Simulation summary

amorphous Ga-Zn oxide (Ga:Zn = 1:1), O atom (bonded to 1 Ga and 2 Zn; 3.11 Å from the defect) at an O vacancy (charge 0; the missing O was bonded to 1 Ga and 2 Zn; nearest metals Ga at 1.5 Å, Zn at 1.6 Å, Zn at 1.7 Å, Zn at 3.5 Å and Zn at 3.6 Å) by r2SCAN meta-GGA (remark: not checked against measurements; a learned potential made the glass; with the core hole its sign may differ) => initial-state O 1s binding-energy shift (relative to its element's mean in the defect-free film) -0.10 eV, initial-state O 1s binding-energy shift (relative to the same atom without the defect) -0.01 eV
GaSb (F-43m) with Ge on 3.12% of the Sb sites (5.5×10²⁰ cm⁻³), periodic array of neutral dopants, at the undoped r2SCAN+rVV10 lattice by r2SCAN meta-GGA (remark: the same calculation in HSE06 missed its lab check) => change from spin-orbit coupling in the optical effective mass (undoped host with as many holes in rigid bands) 27 %
MgZnO2 (Pmc21) with W on 12.5% of the Mg sites (2.6×10²¹ cm⁻³), ordered alloy, periodic array of neutral dopants, at the undoped r2SCAN lattice, no spin-orbit coupling by LAK on r²SCAN geometries (remark: not checked against measurements; the host is distorted throughout the cell; one dopant per cell can't show mixed charge states) => number of free carriers per dopant in the host's bands 0.00
gas-phase dissociation Te(NH2)(OtBu) → Te(OtBu) + NH2 by CCSD(T)//ωB97X-D3(BJ) (remark: not checked against measurements) => bond dissociation energy at 0 K 2.42 eV
Al(Me-amd) adsorbed on Al/Cu-terminated η2-CuAl(001) (axes b < c < a), Me-amd: N,N'-dimethylacetamidinate by rev-vdW-DF2 => net Bader charge on the adsorbate -1.05 e, work function change on adsorption (one adsorbate per 1.23 nm²) -0.52 eV, highest harmonic wavenumber of the adsorbate 3012 cm-1
wurtzite Al0.67Sc0.33N (0001) film on a Pt(111) bottom contact and under a Pd(111) top contact, electrodes shorted, 8 cation planes thick, ordered alloy with zigzag chains of the rarer cation, fcc Pt and fcc Pd strained to fit the film, abrupt single-domain model, at the top electrode by LDA on r²SCAN+rVV10 geometries (remark: the same calculation in r2SCAN+rVV10 missed its lab check; includes any change in the interface's bonding) => change in the electron barrier on polarization switching (pointing away from the electrode minus toward it) 0.23 eV
θ-TaN(0001), with a full layer of NH in the places of the next N, band of the antisymmetric Ta-N stretch of NH bonded to three Ta (mixed with the skeletal bend at NH bonded to three Ta; the higher in wavenumber of 2 such; 7 modes per cell), 0.9 nm² cell by rev-vdW-DF2 (remark: an idealized termination) => mean length of the stretching bonds 2.100 Å
HZO [Pc], pair made of a substitutional aluminum impurity at the zirconium site and the hydrogen interstitial (Al(Zr)–H(i)), net spin 1 μB at charge -1 and 0 μB at charge -2, in a metastable form at charge -1 by DD-r²SCAN (remark: one charge is never the lowest (negative U); such values missed their lab check) => vertical emission energy if radiative (electron capture at charge -1) 0.97 eV, vertical photoionization energy (electron release from charge -2) 5.39 eV
SiH2Cl2 adsorbed on a fluorinated hexagonal La2O3(0001) surface carrying 15.0 F atoms per nm², coverage 0.83 per nm², intact by r²SCAN+rVV10 (remark: one of several forms of this termination; the surface is metastable, as it has a lower form) => shortest bond from adsorbate Cl to surface La 3.36 Å, largest change in Si-Cl bond length on adsorption 0.017 Å, largest change in Si-H bond length on adsorption -0.007 Å
Ga-Zn-O in the amorphous phase (Ga:Zn at. ratio 1:5), O vacancy (charge +2) by r2SCAN meta-GGA (remark: not checked against measurements; a learned potential made the glass; with the core hole its sign may differ; some sites include a lasting rearrangement of the glass) => scatter (1σ) of the initial-state O 1s binding-energy shift (among 29 sites, each averaged over the O within 4 Å of the defect, relative to the same atoms without it) 0.10 eV
the gas-phase protolysis RhCl3 + (CH3)3CNH2 → Rh((CH3)3CNH)Cl2 + HCl by ωB97X-D3(BJ) (remark: a ground state's spin is unsure) => Rh-N distance (new bond in the first product) 1.85 Å, Rh-N Mayer bond order (new bond in the first product) 1.14, Hirshfeld charge on the Rh in the first product 0.43 e
AlN(10-10), with one OH on each top Al and one H on each top N, adsorbed product of the step O-H* + WF6 → O-WF5* + HF, coverage 1.08 per nm² by r²SCAN on r²SCAN+rVV10 geometries (remark: the surface is metastable, as it has a lower form; the product may have lower forms) => shift of the vacuum level by the adsorbate (relative to the adsorbate-free surface) 0.87 eV
the aqueous conversion of [Ge(C3H2O4)2(OH)(H2O)]⁻ (octahedral, singlet, ligand bound by 4 carboxyl O) to [Ge(C3H2O4)2(OH)]⁻ (trigonal bipyramidal, singlet, ligand bound by 4 carboxyl O), balanced by liquid water; ligand, in any protonation state: malonate by r²SCAN-D4/SMD//B3LYP-D4 with no outer waters (remark: not checked against measurements) => standard Gibbs energy change at 25 °C 9.2 kJ/mol
single Cl-for-O substitution in an amorphous oxide with cation composition In:Ga:Zn = 1:3:2, mean over sites by r2SCAN meta-GGA (remark: a learned potential made the glass; not checked against measurements; a lower hop is often missed; one hop doesn't show how mobile it is) => lowest single-hop barrier (charge +1, Cl moves to another place) 1.36 eV
bare Rh(111), ordered monolayer of the thiol C11H25NS (R-SH → RS* + ½ H2, R = 11-aminoundecyl), 4.6 molecules per nm², 2 per cell by rev-vdW-DF2 (remark: this kind of calculation missed its lab check; such changes were mostly too negative) => change in work function on coating -2.46 eV
clean amorphous Al2O3 surface, ligand transfer O* + COF2 → O-COF* + F*, which hands F to a top Al atom (originally bonded to 3 O), 1.11 nm² cell by rev-vdW-DF2//r²SCAN+rVV10 (remark: not checked against measurements; a halogen has also taken the site of a surface O; one patch of a glass that a learned potential made) => reaction energy (from the separated reactants to the product, at the best site found) -2.93 eV